First-principles data

## In2Ga2AlSb5 in Imm2, +3% biaxial strain in the (001) plane
SevenNet-l3i5 (machine-learned potential) results
mean atomic volume: 33.3 Å^3/atom

## Li2TaNbO6 in C2
LDA results
mean atomic volume: 11.4 Å^3/atom